Simulation summary

Task: estimate the PBEsol on HSE06 geometries result for the C–Te complex (CSi–TeSi) in Si (charge +1, spin 1/2, about C3v symmetry, nucleus: Si with 1 C at 1.92 Å and 3 Si at 2.36 to 2.41 Å, 1.92 Å from the atom with the most spin, mean of 3 alike) (remark: sensitive to the k-mesh).
Answer: site spin magnetisation (Voronoi-cell integration) 0.011 electrons

Task: estimate the r2SCAN+rVV10 result for the etch step *TaO + *Cl → TaOCl(g) (the Ta is an adatom, and takes Cl from the terrace) on Ta(110) with 0.8 Cl per nm² on its terrace (1.23 nm² cell) (remark: not checked against measurements).
Answer: reaction energy with the products still adsorbed 0.04 eV

Task: estimate the DFT (PBEsol) result for the band of the O-H stretch of weakly hydrogen-bonded OH bonded to Hf and Si (one mode per cell) at the reacting site after the step O-H* + O-Hf(OMe)3* → (O)2Hf(OMe)2* + MeOH (earlier: Hf(OMe)4 monomer binds at O-H and loses OMe as MeOH) on a-SiO₂ surface at a coverage of 4.1 OH/nm² (cell covering 1.5 square nanometres) (remark: not checked against measurements; one small patch, and a learned potential made the glass; the product may have lower forms; rough, from few k-points).
Answer: sum of the two in-plane components of the infrared intensity per cell 250 km/mol

Task: estimate the DD-PBE0 on HSE06 geometries result for Si-site Re (ReSi) in 4H-SiC [P6₃mc] (4H polytype, charge 0, spin 1/2, on the hexagonal site of Si, about Cs symmetry, nucleus: Si with 4 C at 1.86 to 1.89 Å, 3.11 Å from the atom with the most spin) (remark: a mean over unlike nuclei or directions).
Answer: site spin magnetisation (Voronoi-cell integration) 0.016 electrons

Q: What does HSE06-D3(BJ) on r2SCAN+rVV10 geometries give for a bilayer of GaSe-type Ga2SSe (S-Ga-Ga-Se from the bottom) midway between AbbA BaaB and AbbA CbbC stacking (registry given bottom first, anions in caps) (remark: not checked against measurements)?
A: The ΔV (top vacuum − bottom vacuum) is 428.2 mV.

Task: estimate the ωB97M-V/C-PCM//B3LYP-D4 result for the breaking of the Sn-O bond in a cluster model of SnO₂, Sn(OH)₂F-OSn(OH)₃, on reaction with HCl in the aqueous phase (3 additional explicit water molecules, 1 M preassociated etchant, incoming ligand binds to the metal first) (remark: this method missed its lab check; includes the metal's uptake of water; the metal may hold too few waters; forms with a further bridge, which can be much lower, were left out).
Answer: Gibbs free energy of the reactant complex relative to the separated reactants at 25 °C -112.9 kJ/mol, Gibbs free energy of the first transition state (Sn-Cl bond formation) relative to the separated reactants at 25 °C -97.4 kJ/mol, Gibbs energy with respect to the infinitely separated reactants of the intermediate with the bond intact and a new group other than water coordinated to the metal at 25 °C -164.6 kJ/mol, Gibbs energy at 25 °C of the second transition state, where the tin–oxygen bond breaks, referenced to infinitely separated reactants -113.3 kJ/mol and ΔGPC relative to isolated reactants (T = 25 °C) -129.4 kJ/mol

Q: What does transition-state theory with Eckart tunneling on ωB97M-V//ωB97X-D3(BJ) give for TaBr₃F₂ + HF → TaBr₂F₃ + HBr (gas-phase protonolysis) (remark: this method missed its lab check on rates)?
A: The log10 of the high-pressure-limit rate constant (cm³ molecule⁻¹ s⁻¹) at 100 °C is -12.3, the log10 of the high-pressure-limit rate constant (cm³ molecule⁻¹ s⁻¹) at 200 °C is -12.4, the log10 of the high-pressure-limit rate constant (cm³ molecule⁻¹ s⁻¹) at 300 °C is -12.5 and the log10 of the high-pressure-limit rate constant (cm³ molecule⁻¹ s⁻¹) at 400 °C is -12.5.

Q: What does transition-state theory with Eckart tunneling on ωB97M-V//ωB97X-D3(BJ) give for VCl₄ + N₂H₄ → V(NH₂NH)Cl₃ + HCl (gas-phase protonolysis) (remark: this method missed its lab check on rates; overstated, as the saddle lies below the reactants)?
A: The log10 of the high-pressure-limit rate constant (cm³ molecule⁻¹ s⁻¹) at 100 °C is -11.6, the log10 of the high-pressure-limit rate constant (cm³ molecule⁻¹ s⁻¹) at 200 °C is -12.2, the log10 of the high-pressure-limit rate constant (cm³ molecule⁻¹ s⁻¹) at 300 °C is -12.5 and the log10 of the high-pressure-limit rate constant (cm³ molecule⁻¹ s⁻¹) at 400 °C is -12.8.